First-principles data

inverse spinel MgGa2O4 (Imma), -2.4% [010] uniaxial strain by r²SCAN -> lattice constant a 5.823 Å, lattice constant b 5.757 Å, lattice constant c 8.335 Å, density 5.414 g/cm³, mean distance to the nearest neighbour 1.901 Å, shortest distance from Ga to its first shell of neighbours 1.843 Å [expt.: unstrained MgGa2O4 (spinel, Fd-3m): density = 5.298 g/cm³ (X-ray density)]